r2SCAN meta-GGA predicts that C on O's site next to La on Hf's site in monoclinic HfO2 (P21/c) (on the O site with 3 Hf neighbours at a mean 2.08 Å, net spin 1 μB at charge +2 and 2 μB at charge +1, in a metastable form at charge +2) (remark: it has rearranged away from the named sites; one charge is never the lowest (negative U)) has a ΔQ in the one-dimensional configuration coordinate diagram (+2/+1) of 3.09 amu^½ Å and a largest shift in atomic position between the relaxed +2 and +1 charge states of 0.20 Å.